DFT results

At the r2SCAN+rVV10 level, a free-standing (010) slab of antipolar orthorhombic (Pbca) HfO2 with 6 cation layers (indexed with a = 10.0 Å, b = 5.2 Å, c = 5.0 Å, coverage of 2 H2O per 50 Å² on each surface) (remark: not checked against measurements; sensitive to the arrangement of H; the k-mesh can miss a band edge) shows a two-surface average ionization energy (IE) of 7.08 eV, a χ (mean of both faces) of 2.28 eV and a calculated E_gap (counting any surface states) of 4.79 eV.